cobalt (Co) (Fm-3m, no. 225), under [100] uniaxial tensile stress by PBEsol → distance between the Co-Co neighbours that the load stretches most (at 12.5% tensile strain) 2.572 Å